Simulation summary

InGa7N8 (Cmm2) by LDA (remark: doubtful: it includes the strain energy of another functional's geometry) -> energy of formation -0.39 eV per atom
Cs2FBr (P4/mmm) by LDA -> energy of formation -2.45 eV per atom
GeSi3O8 (P321), P321-type order, 50% pairs of dissimilar atoms by MACE-MPA-0 (machine-learned potential) -> energy of formation -2.67 eV per atom
Nb2MnFe3Si3 (Ima2) by PBE -> energy of formation -0.49 eV per atom